DFT results

Zn2AsI (space group No. 156) | r2SCANh | computed bandgap energy 1.26 eV
ordered Ga0.5Al0.5Bi (space group No. 115), sheared by +1.5% between the [100] and [001] axes | SevenNet-0 (machine-learned potential) (remark: without LO-TO splitting) | highest Γ-point phonon frequency 257 cm⁻¹